Within r2SCAN with half a core hole, an O atom (neighbours Zn at 1.97 Å (which has 4 O), In at 2.23 Å (6 O), In at 2.26 Å (6 O), In at 2.27 Å (6 O)) in a-InGaZnO₄ (cooling rate 3 K/ps) (quenched sample no. 4, free of defects, convolved with a 1 eV broadening function, energies calibrated on the observed peak of ZnO) (remark: such values missed their lab check; a learned potential made the glass) is found to have an oxygen K-edge photoabsorption onset (defined by σ reaching 0.25 Mb) of 531.48 eV, a center of gravity of the O K-edge absorption from 528 to 548 eV of 538.28 eV, an energy of the 1st of 3 peaks in the oxygen K-edge X-ray absorption spectrum of 533.1 eV, an energy of the 2nd of 3 peaks in the O K-edge XANES of 537.0 eV and an energy of the 3rd of 3 peaks in the O K-edge XAS spectrum of 539.2 eV.